Simulation summary

Mo2W2Se7S in Cm, #8 (-0.5% uniaxial strain along [001]) was studied in HSE06+D3(BJ), where its theoretical direct gap Eg,dir equals 1.544 eV. ilmenite CdSnO3 (+1.2% biaxial strain in the (10-10) plane) was studied in PBEsol, where its average volume per atom equals 13.1 A^3/atom.